[r2SCAN+rVV10] In2SnBi (P4mm): formation energy = 0.10 eV per atom
[r2SCAN meta-GGA] monoclinic Cr₂Na₃SbS₆ (C2/m, No. 12): formation energy = -1.06 eV per atom
[r2SCAN meta-GGA] trigonal MnAgAtO₆ (P312, No. 149): formation energy = -0.72 eV per atom
[r2SCAN meta-GGA] tetragonal Cu₂Tl₂RbF₇ (I4/mmm, No. 139): formation energy = -2.08 eV per atom
[r2SCAN meta-GGA] rhombohedral Rh₁₂SrB₆ (R3̄m, No. 166): formation energy = -0.39 eV per atom
[r2SCAN meta-GGA] orthorhombic Al₄PdIrCa₂ (Amm2, No. 38): formation energy = -0.73 eV per atom
[r2SCAN meta-GGA] KAg2SnF8 (P2/m): formation energy = -2.17 eV per atom
[r2SCAN meta-GGA] CsMgAsO4 (R-3): formation energy = -2.14 eV per atom